Simulation summary

fluorite-type In₂Pt, Sn_{Pt}, with 6.25% tin by r2SCAN -> cell length a 6.437 Å, average distance from the dopant site to its 8 nearest neighbors 2.981 Å, lattice volume change on a per-atom basis 1.554 %
WZnCd₂O₆ (No. 14), In_{Zn}, substitution level 1/4 by r2SCAN -> cell length a 5.406 Å, cell length b 5.517 Å, unit cell dimension c 9.508 Å, average distance from the dopant site to its 6 nearest neighbors 2.146 Å, lattice volume change on a per-atom basis 1.732 %
SnZnAg₂S₃Te (No. 1), Cl_{Te}, substitution level 1/5 by r2SCAN -> cell length a 5.680 Å, cell length b 5.670 Å, unit cell dimension c 7.245 Å, average distance from the dopant site to its 4 nearest neighbors 2.820 Å, lattice volume change on a per-atom basis -0.844 %
Al₂InNP₂ (No. 119), Se_{N}, substitution level 1/5 by r2SCAN -> cell length a 3.786 Å, unit cell dimension c 15.79 Å, average distance from the dopant site to its 4 nearest neighbors 2.582 Å, lattice volume change on a per-atom basis 5.860 %
MgPt2Ga (I4/mmm) by r2SCAN -> cell length a 4.056 Å, unit cell dimension c 7.261 Å
LiNaS (No. 129), Pb_{Na}, with 25% lead by r2SCAN -> cell length a 4.031 Å, unit cell dimension c 6.992 Å, average distance from the dopant site to its 9 nearest neighbors 3.056 Å, lattice volume change on a per-atom basis 8.704 %
1T-hafnium(IV) telluride, Se_{Te}, substitution level 1/18 by r2SCAN+D3(BJ) -> cell length a 3.961 Å, unit cell dimension c 6.754 Å, average distance from the dopant site to its 3 nearest neighbors 2.671 Å, lattice volume change on a per-atom basis -0.743 %
BaPd2P (I41/amd), Zn substituting for Pd, 1 in 16 by r2SCAN -> cell length a 5.152 Å, unit cell dimension c 15.53 Å, average distance from the dopant site to its 4 nearest neighbors 2.375 Å, lattice volume change on a per-atom basis -0.347 %